Computed values

Task: estimate the v2-sregTM result for monoclinic AgGeSeS2 (C2/m, monoclinic) (+3% biaxial strain in (001), no Poisson relaxation).
Answer: density of states N(E) averaged over approximately E_F ± 0.2 eV 0.648 states/eV per atom

Task: estimate the TPSS result for tetragonal In2Ni3W (P4/mmm, tetragonal).
Answer: density of states N(E) averaged over approximately E_F ± 0.2 eV 0.689 states/eV per atom

Task: estimate the DFT-PBEsol result for NiB (I41/amd).
Answer: density of states N(E) averaged over approximately E_F ± 0.2 eV 0.576 states/eV per atom and total energy with respect to the Cmcm structure 15.41 meV/atom

Task: estimate the DFT-r2SCAN result for tetragonal Y2Zn (P4/mmm, tetragonal).
Answer: density of states N(E) averaged over approximately E_F ± 0.2 eV 1.132 states/eV per atom, isotropically averaged Drude plasma energy 2.465 eV, in-plane Drude plasma frequency 2.685 eV, ω_p ∥ c 1.952 eV, mean ρ_0 × λ over crystal directions 22.34 10⁻¹⁶ Ω m² and resistivity–mean free path product in the basal plane 19.47 10⁻¹⁶ Ω m²

Task: estimate the SG4 result for tetragonal ZnMoTa2 (P4/mmm, tetragonal).
Answer: density of states N(E) averaged over approximately E_F ± 0.2 eV 0.384 states/eV per atom

Q: What does DFT (LDA) give for tetragonal AlCo2La2Si (P4mm, tetragonal)?
A: The density of states N(E) averaged over approximately E_F ± 0.2 eV is 0.722 states/eV per atom.

Q: What does SCAN+rVV10 give for monoclinic NbTa (P21/m, monoclinic)?
A: The density of states N(E) averaged over approximately E_F ± 0.2 eV is 1.346 states/eV per atom and the average v_F is 4.386 10⁵ m/s.

Q: What does BEEF-vdW give for hexagonal Al3Ni2CoZr3 (P-62m, hexagonal)?
A: The density of states N(E) averaged over approximately E_F ± 0.2 eV is 0.747 states/eV per atom.

Task: estimate the DFT-HSE06 result for orthorhombic CuZnSb2 (Amm2, orthorhombic).
Answer: density of states N(E) averaged over approximately E_F ± 0.2 eV 0.249 states/eV per atom and average v_F 12.16 10⁵ m/s

Q: What does optB88-vdW give for ScWV4 (F-43m) (remark: doubtful: the average over energy may be far from the value at the Fermi level itself, and can even change the other way)?
A: The density of states N(E) averaged over approximately E_F ± 0.2 eV is 1.856 states/eV per atom.

Q: What does r2SCAN+D3(BJ) give for cubic ZnNaCs2F6 (Fm-3m, cubic) (external pressure of 16 GPa) (remark: doubtful: the average over energy may be far from the value at the Fermi level itself, and can even change the other way)?
A: The density of states N(E) averaged over approximately E_F ± 0.2 eV is 1.015 states/eV per atom.

Task: estimate the PBEsol+SOC result for monoclinic CoTe5 (P2/m, monoclinic) (external pressure of 1 GPa).
Answer: density of states N(E) averaged over approximately E_F ± 0.2 eV 0.583 states/eV per atom

Task: estimate the HSE03 result for hexagonal InV4SiC2 (P-6m2, hexagonal).
Answer: density of states N(E) averaged over approximately E_F ± 0.2 eV 0.430 states/eV per atom

Q: What does DFT-HSE06 give for hexagonal Sn2Ag (P63/mmc, hexagonal)?
A: The density of states N(E) averaged over approximately E_F ± 0.2 eV is 0.398 states/eV per atom.

Task: estimate the DFT-PBEsol result for orthorhombic AuPtBa2 (Amm2, orthorhombic) (external pressure of 6 GPa).
Answer: density of states N(E) averaged over approximately E_F ± 0.2 eV 0.535 states/eV per atom and average v_F 5.475 10⁵ m/s

Task: estimate the DFT-PBEsol result for hexagonal CuSrGe (P63/mmc, hexagonal) (ε_biax = -0.8% in the (11-20) plane).
Answer: density of states N(E) averaged over approximately E_F ± 0.2 eV 0.820 states/eV per atom, strain energy per atom 0.909 meV/atom and average in-plane stress (tensile positive) -0.656 GPa